Computed values

## PtGeSe (P2<sub>1</sub>3)
r2SCAN results
magnetic moment per atom: 0.00 μB/atom

## chalcopyrite BeSiSb<sub>2</sub>(111) surface
r2SCAN+rVV10 results
remark: may be polar
surface energy σ: 1.02 J m-2

## Mn<sub>31</sub>ScSi<sub>8</sub>B<sub>12</sub> (Pm)
r2SCAN results
formation enthalpy: -0.33 eV atom⁻¹

## MgNiP2O7 (C2), (110) surface
the study of adsorption in HSE06+D4 (starting from r2SCAN's structures) results
HSE06-D4 adsorption energy of CO: -0.71 eV

## CsLaZnTe3 (Cmcm)
r2SCAN+rVV10 results
magnetic moment per atom: 0.00 μB/atom

## PbSiO4 (I41/amd)
r2SCAN+rVV10 results
G: 70 GPa
E-modulus: 184 GPa

## Mn4Co4Ni4GeSi3 (Cmmm)
r2SCAN results
theoretical density: 7.71 g/cm^3
formation energy ΔE<sub>cp</sub> relative to the most competing phases: 24 meV/atom
cohesive energy (E<sub>coh</sub>): 4.70 eV atom⁻¹
density of states at the Fermi level: 0.27 per eV per atom

## PbSeO<sub>3</sub>(001) surface (P2<sub>1</sub>/m)
r2SCAN+rVV10 results
surface energy σ: 0.32 J m-2